DFT results

We ran LDA on the (100) surface of Hg$_{4}$ZnTe$_{5}$ in #44 (9.0 Å thick) and found that its average nearest-neighbor distance is 2.667 Å, its film thickness measured between the outermost atomic centers is 7.410 Å and its min. internuclear distance is 2.540 Å.
When CaH$_{2}$GeO$_{4}$ in #122 is calculated with WC, the CBM effective mass is 0.43 m₀.
When a neutral W vacancy in WO3 in P4/mmm (under +2% of biaxial strain in the (001) plane, 32-atom cell, O-rich) is calculated with PBEsol, the E$_{form}$ is 9.34 eV.
We ran PBEsol on the (100) surface of ZrSiS in #129 (12.4 Å thick) and found that its E$_{vac}$ − E$_{F}$ is 4.56 eV.
We ran PBEsol on the (001) surface of β-MoB (9.2 Å thick) and found that its density of states within about 0.2 eV of the Fermi energy is 0.646 states/eV per atom.
When the $\mathrm{Nb_{Ti}}$ defect (site 1 of 2) in HfTi$_{3}$O$_{8}$ in #21 (1 out of 9) is calculated with PBE (remark: doubtful), the net spin magnetization integrated over the cell is 0.000 μ_B and the largest on-site spin moment is 0.000 μ_B.
We ran r2SCAN on the $\mathrm{Sb_{Si}}$ defect (site 3 of 3) in Mo$_{2}$Si$_{3}$C$_{5}$ in #160 (1 out of 12) and found that its density of states within about 0.4 eV of the Fermi energy is 0.325 states/eV per atom.
We ran PBEsol on the $\mathrm{Zn_{Si}}$ defect (next to 2 Hf, 6 Si and 4 Ti) in HfTi$_{3}$Si$_{8}$ in #5 (1 out of 24) and found that its density of states within about 0.4 eV of the Fermi energy is 0.263 states/eV per atom.
When Ga$_{4}$SbAs$_{3}$ in #215 is calculated with PBE, the v$_{t}$ (polycrystal) is 2.616 km/s and the θ$_{D}$ from the mean sound velocity is 294.2 K.
When the (11$\bar{2}$0) surface of Mg$_{2}$AsI in #160 (11.2 Å thick) is calculated with r2SCAN, the theoretical energy gap is 1.65 eV.
When the $\mathrm{Zn_{Ru}}$ defect in Ru in #225 (1 out of 27) is calculated with r2SCAN, the energy of substitution is -0.08 eV.
We ran r2SCAN+rVV10 on the (10-10) surface of Cu2InAlO4 in P-3m1 (13.5 Å film) and found that its VBM depth below vacuum is 4.84 eV.
We ran r2SCAN+D3(BJ)-ATM on the (11-20) surface of Ga3Al2P4As in R3m (3.9 Å film) and found that its electron affinity χ is 3.67 eV.
We ran PBE on the $\mathrm{N_{C}}$ defect in a sheet of C (1 out of 32) and found that its E$_{vac}$ − E$_{F}$ is 3.34 eV.
We ran PBEsol on the $\mathrm{V_{Se}}^{0}$ defect in BaCu$_{2}$Se$_{2}$ in #139 (25-atom supercell) and found that its mean radial shift ⟨Δr⟩ of the defect's first neighbours (negative if inward) is -0.313 Å and its max. displacement of host atoms is 0.316 Å.
We ran PBE+U+D3(BJ) on Cu3In2AlO6 in C2/m (remark: doubtful) and found that its hole effective mass m$_{h}$* harmonically averaged over directions is 2.426 m₀.